{"compound": "clean (110) surface of tungsten", "system": "surface W atom (bonded to 10 W, and to Cl of the adsorbate; level with the adsorbate-free surface's top heavy atom; one of 4 alike) beside reacted TiCl4 (split into Cl2Ti (on W) and 2 × Cl (on W)), coverage 0.88 per nm²", "method": "r2SCAN ΔSCF on r2SCAN+rVV10 geometries", "remark": "its lab check passed, but had no case like this; other products may be lower", "BE(W 4f7/2) relative to the Fermi edge with single-line experimental calibration [eV]": 31.20, "XPS chemical shift of W 4f7/2 from the substrate component [eV]": -0.19, "W 4f7/2 core-level shift excluding final-state screening, relative to the same line of the substrate [eV]": -0.03, "final-state (screening) contribution to the W 4f7/2 binding energy shift from the substrate line [eV]": -0.16}